Compound; Space group; Method; Result
monoclinic BaSn₁₆Sr₇; Pm; r²SCAN; "polycrystalline shear modulus in the Voigt-Reuss-Hill approximation 14.75 GPa; Young's modulus E in the Hill approximation 37.01 GPa; highest Gamma-point phonon wavenumber of the calculated cell 194.5 cm⁻¹; excess enthalpy over a mechanical mixture of Pnma BaSn₂ and Pnma SrSn₂ 9.156 meV per atom; Voigt-Reuss-Hill Poisson ratio ν_VRH 0.254; polycrystalline longitudinal elastic wave velocity v_l 2.881 km/s"
tetragonal Ir₃PtSc₄; I4/mmm; PET-OMat-S (machine-learned potential); "polycrystalline shear modulus in the Voigt-Reuss-Hill approximation 55.57 GPa; Young's modulus E in the Hill approximation 148.8 GPa; c11 230.9 GPa; c12 98.51 GPa; c13 131.2 GPa; c33 196.4 GPa"
tetragonal TaV₅W₂; I4/mmm; PET-MAD-S 1.6 (machine-learned potential); "polycrystalline shear modulus in the Voigt-Reuss-Hill approximation 50.82 GPa; Young's modulus E in the Hill approximation 139.1 GPa; c11 261.3 GPa; c12 133.7 GPa; c13 134.2 GPa; c33 262.1 GPa"
CsKSb2SSe3; P1; PET-OMAD-S (machine-learned potential); "polycrystalline shear modulus in the Voigt-Reuss-Hill approximation 6.90 GPa; Young's modulus E in the Hill approximation 17.42 GPa; highest Gamma-point phonon wavenumber of the calculated cell 313.0 cm⁻¹; excess enthalpy over a mechanical mixture of P1 K₂Sb₂SSe₃ and P1 Cs₂Sb₂SSe₃ 18.39 meV per atom; Voigt-Reuss-Hill Poisson ratio ν_VRH 0.263; polycrystalline longitudinal elastic wave velocity v_l 2.319 km/s"
rhombohedral MgO₆SiY₂; R3̄; PBE0; "polycrystalline shear modulus in the Voigt-Reuss-Hill approximation 80.40 GPa; Young's modulus E in the Hill approximation 209.5 GPa; c11 330.2 GPa; c12 128.6 GPa; c13 80.99 GPa; c33 355.6 GPa"
trigonal As₃In₆PSb₂; P3m1; PET-OMat-S (machine-learned potential); "polycrystalline shear modulus in the Voigt-Reuss-Hill approximation 19.62 GPa; Young's modulus E in the Hill approximation 51.11 GPa; c11 72.70 GPa; c12 32.95 GPa; c13 22.05 GPa; c33 88.54 GPa"
rhombohedral AsIn₄P₂Sb; R3m; GGA-PBEsol; "polycrystalline shear modulus in the Voigt-Reuss-Hill approximation 25.41 GPa; Young's modulus E in the Hill approximation 66.17 GPa; c11 93.59 GPa; c12 39.73 GPa; c13 32.46 GPa; c33 105.0 GPa"
tetragonal Ga₂Rh₃Zn; P4/mmm; PET-OMat-S (machine-learned potential); "polycrystalline shear modulus in the Voigt-Reuss-Hill approximation 79.94 GPa; Young's modulus E in the Hill approximation 208.0 GPa; c11 282.9 GPa; c12 123.3 GPa; c13 120.5 GPa; c33 274.8 GPa"
cubic HNa₃S; Pm3̄m; PET-OMat-S (machine-learned potential); "polycrystalline shear modulus in the Voigt-Reuss-Hill approximation 22.21 GPa; Young's modulus E in the Hill approximation 53.00 GPa; c11 61.52 GPa; c12 12.38 GPa; c44 20.77 GPa; Voigt-Reuss-Hill Poisson ratio ν_VRH 0.193"
InGaAl4P2As4; Cm; PET-OMat-S (machine-learned potential); "polycrystalline shear modulus in the Voigt-Reuss-Hill approximation 38.73 GPa; Young's modulus E in the Hill approximation 97.34 GPa; Voigt-Reuss-Hill Poisson ratio ν_VRH 0.257; empirically estimated Vickers hardness 5.848 GPa; polycrystalline longitudinal elastic wave velocity v_l 5.541 km/s; S-wave velocity of the polycrystalline material 3.171 km/s"
B33 HfNi; -; PET-OMAD-S (machine-learned potential); "polycrystalline shear modulus in the Voigt-Reuss-Hill approximation 47.47 GPa; Young's modulus E in the Hill approximation 128.5 GPa; Voigt-Reuss-Hill Poisson ratio ν_VRH 0.353; polycrystalline longitudinal elastic wave velocity v_l 4.092 km/s; S-wave velocity of the polycrystalline material 1.949 km/s; θ_D from elastic constants 260.3 K"
CaLuZn; I4mm; SevenNet-l3i5 (machine-learned potential); "polycrystalline shear modulus in the Voigt-Reuss-Hill approximation 17.17 GPa; Young's modulus E in the Hill approximation 43.89 GPa; c11 57.69 GPa; c12 24.35 GPa; c13 22.73 GPa; c33 44.46 GPa"